Q: What does HSE06 + one-dimensional multiphonon theory give for a carbon interstitial defect in wurtzite AlN [P63mc] (spin-polarized, total moment 1 μB at charge state -1 and 0 μB at charge state -2, not the lowest-energy structure but a metastable one at charge state -2) (remark: such values missed their lab check badly, and real capture can be far faster)?
A: The direct NMP electron capture cross section, 300 K, charge state -1 is 4.3e-17 cm², the direct NMP electron capture cross section, 150 K, charge state -1 is 1.2e-17 cm², the direct NMP electron capture cross section, 450 K, charge state -1 is 7.2e-17 cm², the C_n (300 K, direct multiphonon capture, defect charge q = -1 before capture) is 9.2e-10 cm³/s and the activation energy of the electron capture cross-section near 300 K, charge state -1 is 0.04 eV.

Q: What does r2SCAN+rVV10 give for a surface Ir atom (bonded to 9 Ir, and to C of the adsorbate; 0.1 Å above the adsorbate-free surface's top heavy atom; one of 3 alike) beside intact adsorbed CF on adsorbate-free Ir(111) (adsorbed at a surface density of 0.98 × 10¹⁴ per cm²)?
A: The min. Ir-Ir bond distance is 2.66 Å, the longest Ir–Ir bond length is 2.81 Å and the Ir(surface)-C(adsorbate) bond distance is 2.00 Å.